Calculated properties

compound & system & functional & remark & result \\
\hline
gas-phase reaction SiH3(NsBu2) + HF → SiH2F(NsBu2) + H2 & - & PBE0-D3(BJ) & - & reaction enthalpy at 298 K -135.5 kJ/mol; reaction entropy at 298 K and 1 bar -33 J/(mol K) \\
the gas-phase reaction CH4 → CH3 + H & - & rev-vdW-DF2//PBE0-D3(BJ) & - & reaction enthalpy at 298 K 439.2 kJ/mol \\
gas-phase reaction W(OMe)6 + NH3 → W(NH2)(OMe)5 + MeOH & - & PBE0-D3(BJ) & not checked against measurements & reaction enthalpy at 298 K 44.6 kJ/mol; reaction entropy at 298 K and 1 bar 15 J/(mol K) \\
the gas-phase silylation WH2Cp2 + SiH4 → WH(SiH3)Cp2 + H2 & - & r2SCAN-D4//ωB97X-D3(BJ) & not checked against measurements & reaction enthalpy at 298 K -18.3 kJ/mol \\
the gas-phase reaction AlH2(NiPr2) → AlH3 + iPrN=CMe2 & - & ωB97M(2)//PBE0-D3(BJ) & not checked against measurements & reaction enthalpy at 298 K 160.0 kJ/mol \\
gas-phase reaction Si(CH3)3(OC(CF3)(CHC(CF3)(O))) → Si(CH2)(CH3)(OC(CF3)(CHC(CF3)(O))) + CH4 & - & r2SCAN+rVV10//PBE0-D3(BJ) & not checked against measurements & reaction enthalpy at 298 K 98.0 kJ/mol \\
gas-phase reaction SiH3(NiPr2) + NH3 → SiH2(NH2)(NiPr2) + H2 & - & CCSD(T)//PBE0-D3(BJ) & - & reaction enthalpy at 298 K -53.4 kJ/mol \\
gas-phase reaction AlH(CH3)I → AlHI + CH3 & - & RPBE//PBE0-D3(BJ) & not checked against measurements & reaction enthalpy at 298 K 300.0 kJ/mol \\
gas-phase reaction GaH2(OSiMe3) → GaH + SiMe3(OH) & - & CCSD(T)//PBE0-D3(BJ) & not checked against measurements & reaction enthalpy at 298 K 138.4 kJ/mol \\
gas-phase proton-transfer reaction ScCl3 + HI → ScCl2I + HCl & - & CCSD(T)//ωB97X-D3(BJ) & the same calculation in ωB97M-V missed its lab check on transition metals' reaction enthalpies & reaction enthalpy at 298 K 9.1 kJ/mol \\
gas-phase reaction Y(EtCp)3 + NH3 → Y(EtCp)2(NH2) + EtCpH & - & ωB97M(2)//PBE0-D3(BJ) & not checked against measurements & reaction enthalpy at 298 K 90.7 kJ/mol \\
gas-phase reaction GaH2(NHMe) → GaH3 + HN=CH2 & - & PBE0-D3(BJ) & not checked against measurements & reaction enthalpy at 298 K 170.7 kJ/mol; reaction entropy at 298 K and 1 bar 142 J/(mol K) \\
gas-phase reaction GeH3(OEt) → GeH4 + MeCHO & - & r2SCAN-D4//PBE0-D3(BJ) & not checked against measurements & reaction enthalpy at 298 K 79.9 kJ/mol \\
gas-phase reaction Al(N(CH3)2)I2 → AlHI2 + CH3NCH2 & - & CCSD(T)//PBE0-D3(BJ) & not checked against measurements & reaction enthalpy at 298 K 186.1 kJ/mol \\
the gas-phase ligand exchange Al(CH3)2Cl + SiH2Cl2 → AlH(CH3)Cl + SiHCl2CH3 & - & PBE0-D3(BJ)//ωB97X-D3(BJ) & not checked against measurements & reaction enthalpy at 298 K -11.2 kJ/mol \\
gas-phase reaction BiH2(OEt) → BiH2(OH) + C2H4 & - & r2SCAN-D4//PBE0-D3(BJ) & not checked against measurements & reaction enthalpy at 298 K 69.1 kJ/mol \\
gas-phase reaction HCl + Si(O)(OSiH3)2 → SiCl(OH)(OSiH3)2 & second reactant: a molecular model of a silanone, which is an Si=O; surface modeled: silica & CCSD(T)//ωB97X-D3(BJ) & not checked against measurements & reaction enthalpy at 298 K -281.3 kJ/mol \\
gas-phase reaction SnCl3(NEt2) → SnCl3(NHEt) + C2H4 & - & CCSD(T)//PBE0-D3(BJ) & not checked against measurements & reaction enthalpy at 298 K 77.1 kJ/mol \\
insertion ZrCl4(g) + SiH2(g) → Zr(SiH2Cl)Cl3(g) & - & CCSD(T)//ωB97X-D3(BJ) & the same calculation in ωB97M-V missed its lab check on transition metals' reaction enthalpies; the bond is only partly broken in the product & reaction enthalpy at 298 K -124.7 kJ/mol \\
the gas-phase reaction Al(acac)I2 → Al(acac)I + I & acac: acetylacetonate & ωB97M-V//PBE0-D3(BJ) & not checked against measurements & reaction enthalpy at 298 K 364.5 kJ/mol \\
gas-phase reaction Al(CH2CHCH2)(N(CH3)2)2 → Al(CH2CHCH)(N(CH3)2) + HN(CH3)2 & - & CCSD(T)//PBE0-D3(BJ) & not checked against measurements & reaction enthalpy at 298 K 166.2 kJ/mol \\
gas-phase reaction BH2(OEt) → BH + EtOH & - & r2SCAN-D4//PBE0-D3(BJ) & not checked against measurements; the program warned about an electronic state & reaction enthalpy at 298 K 521.6 kJ/mol \\
the gas-phase ligand exchange WF6 + AlH3 → WHF5 + AlH2F & - & r2SCAN-D4//ωB97X-D3(BJ) & not checked against measurements & reaction enthalpy at 298 K -4.0 kJ/mol \\
vapor-phase conversion of Rh(CH2CHCH2)(CO)2 and AlCl3 into RhCl(CO)2 and Al(CH2CHCH2)Cl2 by exchange of ligands & - & r2SCAN-D4//ωB97X-D3(BJ) & not checked against measurements & reaction enthalpy at 298 K 164.1 kJ/mol \\